Simulation summary

HSE06-D3(BJ)//r²SCAN+rVV10 predicts that the reaction Al(hfac)2* + F* + Hhfac(g) → Al(hfac)3* + HF(g) at a top Al atom (originally bonded to 2 O and 2 F) on amorphous Al2O3 with 7.2 F/nm² (in-plane supercell area: 1.11 nm2) (remark: not checked against measurements; a state may be metastable; crowded by its periodic images; one patch of a glass that a learned potential made; the surface is metastable, as it has a lower form) has a ligand uptake energy (negative = exothermic) of 1.05 eV.

HSE06-D3(BJ)//r²SCAN+rVV10 gives the reaction Co* + PEt3(g) → Co(PEt3)* at a top Co atom (originally bonded to 5 Cl) on (10-14) surface of CoCl2 (in-plane supercell area: 1.49 nm2) (remark: not checked against measurements; another spin state is close in energy) a ligand uptake energy (negative = exothermic) of -1.63 eV.